Relaxed structures from a DFT study of B on Al's site at the As core of the 90° Shockley partial in AlAs (F-43m)

They can include metastable forms and reference structures, such as a clean host or a free molecule. Learned potentials proposed many of the starting structures, and made any amorphous part.

The defect in the dipole's cell (Al287As288B, charge -2), relaxed in r2SCAN:
576
Lattice="19.6482 -19.728 0.0167 22.0094 19.728 -0.0284 0 0 16.0645" pbc="T T T"
As 20.436 -16.857 0.029
Al 22.733 -16.029 0.025
As 15.687 -13.555 0.028
As 22.632 -13.567 0.014
Al 18.01 -12.732 0.023
As 11.003 -10.258 0.033
As 17.986 -10.265 0.013
Al 13.335 -9.419 0.01
Al 20.309 -9.444 0.006
Al 8.611 -6.129 0.026
Al 15.725 -6.139 0.003
As 8.518 -3.671 0.028
Al 3.806 -2.87 0.024
Al 31.623 -2.889 0.038
As 38.156 -0.413 0.016
Al 1.099 0.412 0.034
Al 7.933 0.4 0.046
As 35.469 2.847 0.038
As 21.22 2.872 -0.009
Al 23.567 3.688 -0.01
Al 37.787 3.702 0.016
Al 16.697 3.767 -0.004
As 30.697 6.111 0.035
As 16.757 6.211 0.002
As 23.654 6.154 -0.003
Al 25.995 6.946 0.004
Al 19.056 7.012 -0.003
Al 33.018 6.979 0.022
As 26.012 9.421 0.004
As 19.063 9.466 0.005
Al 14.447 10.252 0.018
Al 21.367 10.284 -0.001
Al 28.335 10.263 0.017
As 21.315 12.744 0.001
As 28.301 12.733 0.004
Al 16.679 13.558 0.018
Al 23.625 13.56 -0.002
As 23.504 16.02 -0.007
Al 18.83 16.861 0.01
As 36.206 -3.716 0.055
As 3.438 -0.422 0.086
As 31.379 -0.449 0.111
Al 35.775 0.37 0.117
Al 30.713 3.62 0.075
As 14.403 12.699 0.056
Al 13.98 0.623 0.25
Al 11.657 0.61 1.362
Al 24.435 0.363 1.848
As 12.263 -3.573 1.864
Al 28.453 -2.937 1.912
As 10.977 2.937 1.923
As 16.98 -16.845 2.042
Al 19.287 -16.02 2.038
As 19.179 -13.559 2.028
As 26.071 -13.524 1.991
Al 14.49 -12.755 2.039
Al 21.487 -12.74 2.021
As 14.486 -10.269 2.024
As 21.45 -10.281 2.014
As 28.338 -10.269 1.986
Al 23.756 -9.452 2.01
Al 30.642 -9.47 1.982
Al 9.834 -9.404 2.044
Al 16.822 -9.44 2.023
As 16.866 -6.969 2.022
As 23.778 -7 2.003
As 30.608 -7.028 1.959
As 9.844 -6.908 2.032
Al 19.207 -6.152 2.009
Al 26.085 -6.188 1.995
Al 12.194 -6.058 1.96
As 5.027 -3.677 2.04
As 19.361 -3.692 2.005
As 26.16 -3.741 1.977
Al 21.717 -2.86 1.967
Al 14.709 -2.81 1.986
Al 35.041 -2.798 2.041
As 22.046 -0.414 1.977
Al 17.551 0.415 2.026
Al 39.315 0.421 2.002
As 24.742 2.832 1.973
As 4.232 2.868 2.011
As 17.78 2.878 2.002
Al 27.14 3.57 1.955
Al 20.089 3.705 1.999
Al 6.495 3.755 1.969
Al 13.242 3.805 1.97
As 27.178 6.073 1.988
As 34.17 6.09 2.026
As 13.3 6.241 2.001
As 20.186 6.168 2.004
Al 29.51 6.932 2.042
Al 8.72 7.019 1.954
Al 15.606 7.008 2.007
Al 22.502 6.99 2.001
As 29.524 9.429 2.024
As 15.605 9.454 2.018
As 22.525 9.456 2.007
Al 17.9 10.277 2.009
Al 24.847 10.272 2.007
As 17.848 12.731 2.012
As 24.809 12.741 2.008
Al 20.141 13.559 2.007
Al 27.13 13.585 2.013
As 20.017 16.014 2.001
Al 22.307 16.845 2
As 21.992 19.302 2.001
Al 32.878 -6.166 2.051
As 32.768 -3.707 2.074
Al 7.354 -2.795 2.07
As 28.849 -0.527 2.118
As 15.274 -0.414 2.062
As 34.532 -0.416 2.066
Al 4.644 0.419 2.068
As 31.828 2.748 2.138
Al 34.226 3.582 2.062
As 7.025 -0.345 2.188
Al 31.281 0.306 2.396
As 11.799 -0.384 3.679
As 29.466 -3.92 3.94
Al 11.205 -2.757 3.934
Al 35.873 0.389 3.899
As 20.445 -16.856 4.044
Al 22.745 -16.03 4.04
As 15.696 -13.554 4.041
As 22.634 -13.572 4.029
Al 18.016 -12.733 4.035
Al 24.932 -12.746 4.016
As 10.997 -10.275 4.046
As 17.987 -10.27 4.028
As 24.885 -10.296 4.013
Al 20.307 -9.451 4.022
Al 27.187 -9.494 4
Al 13.321 -9.399 4.023
As 27.18 -7.06 4.001
As 20.344 -6.991 4.017
As 13.342 -6.906 4
Al 29.491 -6.325 4.001
Al 22.66 -6.16 4.009
Al 15.704 -6.117 4.027
Al 8.684 -6.011 4.043
As 22.787 -3.704 4.002
As 36.225 -3.728 4.008
As 15.815 -3.65 4.033
As 8.714 -3.493 4.049
Al 3.784 -2.879 4.038
Al 25.108 -2.883 3.99
Al 18.205 -2.848 4.01
As 3.444 -0.425 4.031
As 25.36 -0.429 3.979
As 38.227 -0.414 4.015
Al 1.12 0.415 4.021
Al 14.096 0.399 4.037
Al 20.93 0.417 4.004
Al 27.659 0.393 3.957
As 28.239 2.81 4.039
As 14.332 2.874 3.964
As 21.232 2.873 3.999
As 35.497 2.853 4.048
As 7.572 3.014 4.003
Al 16.632 3.697 4
Al 23.576 3.687 3.973
Al 37.806 3.708 4.02
Al 9.873 3.789 3.952
As 9.864 6.236 3.956
As 16.725 6.159 4.011
As 23.666 6.158 3.999
Al 12.156 7.043 3.995
Al 19.031 6.982 4.009
Al 26.006 6.959 3.988
Al 33.002 6.956 4.03
As 19.048 9.441 4.012
As 26.034 9.444 4.006
As 12.138 9.484 3.991
Al 14.444 10.27 4.012
Al 21.355 10.269 4.014
Al 28.361 10.306 4.02
As 14.404 12.715 4.018
As 21.305 12.73 4.014
As 28.361 12.798 4.015
Al 23.615 13.549 4.014
Al 16.69 13.552 4.014
As 23.488 16.009 4.01
Al 18.849 16.856 4.004
As 18.583 -0.405 4.072
Al 30.662 3.58 4.121
As 30.666 6.08 4.076
Al 31.681 -3.034 4.182
Al 8.047 0.613 4.28
As 31.249 -0.632 4.779
Al 10.371 0.606 5.387
As 28.922 -0.626 5.783
As 10.988 2.94 5.938
As 19.176 -13.562 6.046
As 26.068 -13.528 6.039
Al 14.52 -12.721 6.045
Al 21.487 -12.743 6.039
As 21.448 -10.283 6.032
As 28.339 -10.277 6.01
As 14.496 -10.248 6.03
Al 23.754 -9.457 6.019
Al 30.646 -9.49 6.031
Al 16.829 -9.436 6.034
As 30.636 -7.057 6.032
As 16.869 -6.973 6.025
As 23.776 -7.004 6.018
As 9.843 -6.91 6.048
Al 19.204 -6.157 6.024
Al 26.087 -6.213 6.011
Al 12.192 -6.058 6.029
As 26.167 -3.764 6.005
As 5.002 -3.708 6.037
As 19.34 -3.7 6.018
As 12.256 -3.569 6.028
Al 28.481 -3.04 5.975
Al 21.678 -2.865 6.011
Al 35.121 -2.92 6.033
Al 7.317 -2.812 6.04
As 34.889 -0.455 5.961
As 22.012 -0.417 6.024
Al 24.325 0.435 5.992
Al 39.356 0.426 6.009
As 4.222 2.87 6.038
As 17.757 2.873 6.013
As 24.69 2.883 6.011
Al 13.273 3.744 5.977
Al 20.08 3.694 6.004
Al 27.05 3.694 6.004
Al 6.494 3.751 6.037
As 13.289 6.201 5.993
As 20.181 6.16 6.015
As 27.144 6.159 6.025
As 34.207 6.16 6.041
Al 8.72 7.008 5.977
Al 15.592 6.999 6.013
Al 22.5 6.979 6.008
As 22.52 9.444 6.019
As 15.592 9.451 6.019
As 29.517 9.453 6.037
Al 17.897 10.261 6.018
Al 24.844 10.254 6.018
As 17.849 12.713 6.013
As 24.799 12.722 6.019
Al 20.142 13.554 6.022
Al 27.117 13.563 6.017
As 20.016 16.012 6.015
Al 22.312 16.846 6.021
As 22.045 19.31 6.023
As 16.976 -16.848 6.061
Al 19.288 -16.024 6.056
Al 9.833 -9.405 6.05
Al 32.935 -6.276 6.076
As 32.896 -3.844 6.127
Al 14.675 -2.789 6.063
As 6.75 -0.412 6.112
Al 4.475 0.407 6.079
Al 17.384 0.424 6.065
Al 34.307 3.689 6.06
Al 29.491 6.967 6.053
As 14.997 -0.341 6.184
As 31.975 2.819 6.159
Al 32.655 0.438 6.457
As 10.223 -0.404 7.686
Al 10.839 -2.784 7.942
As 25.532 -0.417 7.932
Al 27.918 0.404 7.861
As 22.639 -13.564 8.048
Al 24.928 -12.702 8.034
As 17.982 -10.267 8.047
As 24.899 -10.254 8.029
Al 27.209 -9.457 8.017
Al 13.328 -9.426 8.042
Al 20.305 -9.448 8.04
As 13.37 -6.95 8.016
As 20.342 -6.985 8.037
As 27.227 -7.007 8.02
Al 22.663 -6.159 8.027
Al 29.536 -6.215 8.039
Al 15.721 -6.143 8.037
As 36.247 -3.784 8.042
As 15.859 -3.686 8.032
As 22.796 -3.697 8.023
Al 18.224 -2.865 8.037
Al 25.12 -2.864 8
As 18.575 -0.42 8.026
As 38.276 -0.433 8.029
Al 20.892 0.426 8.013
Al 35.964 0.387 7.957
As 28.254 2.844 7.991
As 7.634 2.876 8.018
As 21.205 2.879 8.024
As 14.413 3.025 8.01
Al 23.541 3.709 8.02
Al 37.808 3.707 8.047
Al 9.89 3.767 7.953
Al 16.698 3.771 8.023
As 9.858 6.211 7.98
As 16.755 6.217 8.024
As 23.644 6.169 8.031
Al 12.16 6.999 8.008
Al 19.057 7.012 8.026
Al 25.981 6.966 8.043
Al 32.997 6.966 8.046
As 12.145 9.44 8.019
As 26.006 9.436 8.04
As 19.06 9.466 8.031
Al 14.452 10.228 8.043
Al 21.367 10.278 8.031
Al 28.331 10.271 8.045
As 21.313 12.738 8.033
As 28.298 12.739 8.034
Al 16.706 13.499 8.031
Al 23.626 13.553 8.032
As 23.504 16.014 8.03
Al 18.863 16.829 8.034
As 20.445 -16.857 8.066
Al 22.74 -16.026 8.06
As 15.687 -13.556 8.059
Al 18.012 -12.733 8.055
As 10.993 -10.267 8.064
Al 8.61 -6.126 8.058
As 29.592 -3.757 8.057
As 8.517 -3.669 8.06
Al 3.807 -2.874 8.06
As 3.452 -0.424 8.13
Al 1.122 0.413 8.088
Al 7.93 0.399 8.08
As 35.488 2.831 8.07
Al 30.654 3.616 8.105
As 30.661 6.106 8.064
As 14.417 12.669 8.077
Al 31.912 -3.023 8.201
Al 13.982 0.624 8.28
As 32.483 -0.623 8.728
Al 11.658 0.608 9.392
As 34.747 -0.607 9.849
As 12.262 -3.573 9.896
As 28.79 -0.502 9.903
As 26.07 -13.528 10.026
As 21.454 -10.277 10.045
As 28.335 -10.279 10.023
Al 30.641 -9.499 10.043
Al 23.76 -9.448 10.04
As 23.786 -6.994 10.033
Al 19.203 -6.154 10.049
Al 26.096 -6.188 10.024
Al 12.193 -6.058 9.992
As 26.19 -3.732 10.007
Al 21.705 -2.86 10.045
Al 14.708 -2.809 10.021
As 22.016 -0.408 10.013
Al 24.367 0.423 9.959
As 4.233 2.866 10.048
As 10.978 2.935 9.954
As 17.777 2.882 10.035
As 24.706 2.87 10.019
Al 27.087 3.631 10.043
Al 20.086 3.711 10.042
Al 6.495 3.752 10.004
Al 13.244 3.801 9.999
As 27.158 6.113 10.048
As 34.154 6.077 10.048
As 13.301 6.237 10.029
As 20.183 6.173 10.041
Al 8.719 7.01 9.988
Al 15.608 7 10.039
Al 22.5 6.991 10.047
As 22.522 9.456 10.046
Al 17.903 10.265 10.046
As 24.807 12.74 10.048
Al 20.146 13.548 10.046
Al 27.128 13.583 10.048
As 20.02 16.006 10.046
Al 22.311 16.841 10.039
As 16.989 -16.844 10.075
Al 19.298 -16.017 10.073
As 19.18 -13.558 10.061
Al 14.482 -12.764 10.067
Al 21.49 -12.737 10.053
As 14.48 -10.277 10.057
Al 9.831 -9.402 10.075
Al 16.817 -9.445 10.057
As 30.617 -7.06 10.058
As 16.862 -6.973 10.057
As 9.843 -6.907 10.063
Al 32.921 -6.316 10.13
As 5.026 -3.678 10.076
As 19.353 -3.691 10.055
Al 28.496 -2.958 10.09
Al 35.111 -3.04 10.073
Al 7.353 -2.797 10.104
As 15.274 -0.413 10.097
Al 4.646 0.418 10.114
Al 17.549 0.419 10.067
Al 39.318 0.427 10.054
Al 34.198 3.571 10.066
Al 29.494 6.954 10.075
As 15.606 9.444 10.053
As 29.518 9.443 10.054
Al 24.845 10.271 10.052
As 17.852 12.718 10.054
As 21.99 19.299 10.051
As 32.849 -3.893 10.248
As 7.027 -0.347 10.225
As 31.764 2.757 10.156
Al 31.019 0.375 10.4
As 11.798 -0.385 11.71
Al 27.685 0.317 11.908
As 24.883 -10.295 12.045
Al 27.185 -9.502 12.035
As 27.171 -7.068 12.032
As 20.354 -6.988 12.05
As 13.341 -6.907 12.032
Al 22.673 -6.152 12.045
Al 25.174 -2.876 12.044
Al 11.204 -2.757 11.966
As 25.365 -0.421 12.005
As 38.103 -0.422 12.002
Al 35.72 0.408 12.015
As 14.332 2.873 11.996
As 21.229 2.877 12.044
As 7.572 3.01 12.036
Al 16.632 3.697 12.037
Al 37.801 3.697 12.044
Al 9.873 3.782 11.984
As 9.863 6.227 11.989
As 16.725 6.159 12.048
As 23.665 6.156 12.048
Al 12.159 7.02 12.032
Al 19.029 6.984 12.05
As 12.147 9.454 12.037
As 28.36 12.797 12.05
Al 18.85 16.851 12.046
As 20.446 -16.855 12.081
Al 22.746 -16.029 12.075
As 15.686 -13.564 12.07
As 22.632 -13.571 12.062
Al 18.011 -12.738 12.066
Al 24.93 -12.746 12.05
As 10.996 -10.275 12.075
As 17.988 -10.273 12.06
Al 13.32 -9.399 12.056
Al 20.31 -9.449 12.054
Al 29.466 -6.308 12.076
Al 15.702 -6.116 12.062
Al 8.684 -6.012 12.076
As 36.243 -3.755 12.109
As 22.837 -3.699 12.054
As 15.81 -3.649 12.069
As 8.714 -3.494 12.081
Al 3.782 -2.88 12.076
Al 18.199 -2.845 12.055
As 3.433 -0.426 12.073
As 18.587 -0.402 12.111
Al 1.105 0.414 12.072
Al 14.095 0.399 12.071
Al 20.937 0.421 12.067
As 28.246 2.752 12.067
As 35.465 2.859 12.056
Al 30.637 3.622 12.149
Al 23.574 3.685 12.054
As 30.653 6.108 12.099
Al 26.005 6.957 12.064
Al 32.998 6.956 12.062
As 19.046 9.445 12.057
As 26.033 9.442 12.055
Al 14.458 10.224 12.071
Al 21.353 10.27 12.055
Al 28.359 10.305 12.061
As 14.427 12.657 12.112
As 21.303 12.731 12.058
Al 16.7 13.519 12.073
Al 23.613 13.55 12.053
As 23.485 16.01 12.051
As 29.381 -3.878 12.217
Al 31.664 -3.075 12.246
Al 8.051 0.61 12.315
As 31.111 -0.692 12.635
Al 10.373 0.604 13.422
As 28.803 -0.948 13.7
B 28.467 -3.075 13.949
As 28.335 -10.285 14.043
Al 23.77 -9.429 14.05
As 23.817 -6.965 14.046
Al 26.136 -6.138 14.036
As 19.355 -3.697 14.048
As 26.415 -3.665 14.014
Al 39.243 0.415 14.049
As 10.988 2.938 13.972
As 17.756 2.874 14.049
Al 13.274 3.736 14.013
Al 20.079 3.693 14.049
As 13.294 6.189 14.03
Al 8.719 7.001 14.009
As 21.968 19.314 14.047
As 16.958 -16.848 14.089
Al 19.277 -16.026 14.085
As 19.174 -13.56 14.078
As 26.066 -13.531 14.072
Al 14.524 -12.716 14.08
Al 21.487 -12.735 14.07
As 21.461 -10.27 14.063
As 14.501 -10.244 14.061
Al 30.644 -9.507 14.064
Al 9.834 -9.409 14.084
Al 16.834 -9.433 14.066
As 30.626 -7.078 14.07
As 16.876 -6.97 14.056
As 9.843 -6.913 14.079
Al 32.912 -6.262 14.127
Al 19.212 -6.153 14.056
Al 12.192 -6.058 14.061
As 5.005 -3.709 14.071
As 12.253 -3.569 14.06
Al 21.7 -2.861 14.052
Al 35.073 -2.906 14.103
Al 7.318 -2.814 14.073
Al 14.67 -2.787 14.097
As 6.751 -0.414 14.145
As 22.059 -0.419 14.058
As 34.775 -0.448 14.068
Al 4.477 0.407 14.111
Al 17.386 0.425 14.103
Al 24.417 0.374 14.126
As 24.721 2.843 14.059
As 4.222 2.87 14.071
As 31.975 2.865 14.124
Al 27.102 3.602 14.077
Al 6.494 3.749 14.069
Al 34.297 3.703 14.093
As 27.166 6.094 14.072
As 20.18 6.16 14.053
As 34.214 6.172 14.069
Al 15.596 6.988 14.058
Al 22.499 6.978 14.053
Al 29.495 6.959 14.102
As 15.602 9.436 14.079
As 22.521 9.444 14.057
As 29.518 9.447 14.073
Al 17.897 10.268 14.067
Al 24.844 10.257 14.059
As 17.847 12.724 14.083
As 24.8 12.723 14.055
Al 20.138 13.565 14.063
Al 27.119 13.561 14.053
As 20.006 16.028 14.065
Al 22.301 16.856 14.057
As 32.854 -3.828 14.201
As 14.997 -0.34 14.218
Al 32.498 0.447 14.288
As 10.224 -0.405 15.72
As 29.36 -3.745 15.8
Al 28.869 0.242 15.906
Al 27.192 -9.473 16.047
As 27.183 -7.034 16.049
As 13.374 -6.945 16.048
Al 29.456 -6.194 16.016
As 22.861 -3.7 16.026
Al 10.838 -2.785 15.975
Al 25.194 -2.799 15.998
As 25.737 -0.428 15.994
Al 20.919 0.415 16.042
As 28.398 2.72 16.007
As 14.412 3.023 16.047
Al 9.89 3.769 15.986
As 9.859 6.212 16.013
Al 12.163 6.995 16.04
As 12.152 9.434 16.046
Al 24.92 -12.708 16.064
As 24.885 -10.263 16.061
As 20.354 -6.982 16.065
Al 22.677 -6.149 16.053
As 15.861 -3.683 16.06
Al 18.226 -2.863 16.061
As 18.59 -0.42 16.055
As 7.635 2.876 16.05
